Computed values

We ran DFT-r2SCAN on In at the Mg position (In_Mg) (9-fold site) in ordered Ba0.75Ca0.25Mg (P4/mmm, no. 123) (1 in 16) and found that its unit-cell parameter a is 4.244 Å, its lattice parameter c is 17.23 Å, its average nearest-neighbor distance at the 9-coordinate dopant site is 3.538 Å and its lattice volume change on a per-atom basis is -0.776 %.
We ran DFT-r2SCAN on Sc6 Si1 Zn5 (Cmmm, no. 65) and found that its unit-cell parameter a is 4.689 Å, its b-axis lattice constant is 14.12 Å, its lattice parameter c is 6.614 Å, its mass per unit volume is 4.737 g cm⁻³, its average nearest-neighbor distance is 2.822 Å and its Zn–neighbour distance averaged over the 8 closest atoms is 2.878 Å.
We ran DFT-r2SCAN on Pt1 Ru1 Sc1 Sn1 (I-4m2, no. 119) and found that its unit-cell parameter a is 4.317 Å and its lattice parameter c is 7.192 Å.
We ran DFT-HSE06 on Br substituting for Cl (site 1 of 2) in CuGaCl2I2 (P1) (1 in 12) and found that its unit-cell parameter a is 6.357 Å, its b-axis lattice constant is 6.412 Å, its lattice parameter c is 6.619 Å, its average nearest-neighbor distance at the 2-coordinate dopant site is 2.436 Å and its lattice volume change on a per-atom basis is 0.402 %.
We ran DFT-r2SCAN on Zn at the Mg position (Zn_Mg) in La1 Mg1 Ni2 P2 (P-3m1, no. 164) (1 in 4) and found that its unit-cell parameter a is 3.976 Å, its lattice parameter c is 6.949 Å, its average nearest-neighbor distance at the 12-coordinate dopant site is 2.620 Å and its lattice volume change on a per-atom basis is -0.923 %.
When ordered HfS0.5Se1.5 (P3m1, no. 156) is calculated with r2SCAN+D3(BJ), the unit-cell parameter a is 3.718 Å and the lattice parameter c is 12.23 Å.
We ran DFT-HSE06 on CaInGaF6 (P312) and found that its unit-cell parameter a is 5.690 Å and its lattice parameter c is 5.826 Å.
When Be at the Al position (Be_Al) (site 2 of 2) in D022 NbAl3 (1 in 27) is calculated with DFT-r2SCAN, the unit-cell parameter a is 3.818 Å, the lattice parameter c is 8.580 Å, the average nearest-neighbor distance at the 12-coordinate dopant site is 2.770 Å and the lattice volume change on a per-atom basis is -0.820 %.